r2SCAN shifted to the HSE06 gap predicts that Ti2PuO6 [No. 12] has an index of refraction at 14° to the a-axis for a wavelength of 589 nm of 2.25, an index of refraction at 589 nm for light polarized 43° from the c-axis of 2.26 and a refractive index n along [010] at λ = 589 nm of 2.29.
r2SCAN+U shifted to the HSE06 gap predicts that Ce2Br2Cl3 [C2/m] has an index of refraction at 589 nm for light polarized 55° from the c-axis of 1.49, an index of refraction at 33° to the a-axis for a wavelength of 589 nm of 2.00 and an index of refraction at 589 nm for light polarized almost perpendicular to the ac-plane of 2.21.